rev-vdW-DF2 gives scission of surface-bound Ti(NH2)(HI) into surface-bound Ti(NH2) and HI on the N/Ti termination of TiN(100) (remark: this method puts whole depositions too far uphill) a reaction energy (each species adsorbed separately) of 0.65 eV. RPBE//rev-vdW-DF2 gives the reaction IrCp(CO)2* + H* → Ir(CO)2* + CpH* on Ir(111) (remark: this method puts whole depositions too far uphill) a reaction energy (each species adsorbed separately) of -0.19 eV. r²SCAN+rVV10//rev-vdW-DF2 predicts that Rh(C2H5)(CO)2(ads) → Rh(C2H4)(CO)2(ads) + H(ads) on RhAl(110) with mixed Al/Rh termination (remark: this method puts whole depositions too far uphill) has a reaction energy (each species adsorbed separately) of -0.67 eV. rev-vdW-DF2 predicts that amidinate ligand transfer to the Cu(111) surface (CuO(Me-amd)* → CuO* + Me-amd*) (Me-amd: N,N'-dimethylacetamidinate) (remark: this method puts whole depositions too far uphill) has a reaction energy (each species adsorbed separately) of 0.75 eV.